At the r2SCAN+rVV10 level, an AgBaLiS$_4$Sn(001) slab (space group I-4, No. 82) shows a surface energy γ of 0.60 J/m².
At the r²SCAN level, a BiLaLiLuO$_6$(111) slab (space group P2$_1$, No. 4) shows a surface energy γ of 1.00 J/m².
At the r²SCAN level, the (10-1) surface of Zr3Pt2CuIn2Sb (space group Cm) (remark: may be polar) shows a surface energy γ of 1.75 J/m².
At the r²SCAN level, a CuHf$_2$N$_4$Sc(021) slab (space group Cmmm, No. 65) shows a surface energy γ of 1.18 J/m².
At the r²SCAN level, the (001) surface of Cs2Na2SnSi11As10P2 (space group P1) shows a surface energy γ of 0.20 J/m².
According to r²SCAN, a GaPd$_2$Si(001) slab (space group P2$_1$, No. 4) has a surface energy γ of 0.92 J/m².
According to r²SCAN, the (10-10) surface of Ba3Ca4H12BrCl (space group P-6) has a surface energy γ of 0.44 J/m².
At the PBEsol level, a Pt$_7$Rh$_9$Ta$_4$(001) slab (space group P4/mmm, No. 123) shows a surface energy γ of 2.24 J/m².
At the r²SCAN level, a B-niobium(V) oxide(111) slab shows a surface energy γ of 0.78 J/m².
According to r²SCAN, a Sb$_4$TiV(110) slab (space group P4/mcc, No. 124) has a surface energy γ of 0.65 J/m².
At the r²SCAN level, an AgBi$_4$O$_{10}$Re(11-2) slab (space group P-1, No. 2) (remark: perhaps lowered by a distortion) shows a surface energy γ of 0.30 J/m².
At the r2SCAN+rVV10 level, a CuInS$_3$Sr(011) slab (space group Cmcm, No. 63) shows a surface energy γ of 0.60 J/m².
According to r²SCAN, a H$_8$N$_8$Th$_7$Zr(331) slab (space group F-43m, No. 216) has a surface energy γ of 1.22 J/m².
At the r²SCAN level, a C$_7$Sc$_6$Ta$_2$(021) slab (space group C2/m, No. 12) shows a surface energy γ of 1.81 J/m².
According to r²SCAN, a Fe$_8$Ga(001) slab (space group C2/m, No. 12) has a surface energy γ of 2.19 J/m².
According to r²SCAN, a ReV$_2$(11-20) slab (space group P-3m1, No. 164) has a surface energy γ of 3.30 J/m².
According to r2SCAN+rVV10, a chalcopyrite In$_{0.5}$Ga$_{0.5}$Sb(101) slab has a surface energy γ of 0.72 J/m².
According to r²SCAN, an Al$_4$N$_5$Y(11-20) slab (space group P6$_3$mc, No. 186) has a surface energy γ of 1.53 J/m².
According to r2SCAN+rVV10, a (0001)-oriented surface of niobium digermanide (NbGe$_2$) (space group P6$_2$22, No. 180) has a surface energy γ of 2.14 J/m².
According to r2SCAN+rVV10, a Ga$_4$Ge$_2$KPt(011) slab (space group Pmm2, No. 25) has a surface energy γ of 0.84 J/m².
According to r²SCAN, a MnPtSi(112) slab (space group Pnma, No. 62) has a surface energy γ of 1.34 J/m².
According to r²SCAN, a (111)-oriented surface of calcium pyroarsenate (Ca$_2$As$_2$O$_7$) (space group C2/c, No. 15) has a surface energy γ of 0.82 J/m².
According to r²SCAN, a Cd$_9$Mg$_{26}$SnTe$_{36}$(112) slab (space group P-4m2, No. 115) has a surface energy γ of 0.46 J/m².
According to r²SCAN, an O$_4$PdRh(20-1) slab (space group P2/m, No. 10) has a surface energy γ of 1.47 J/m².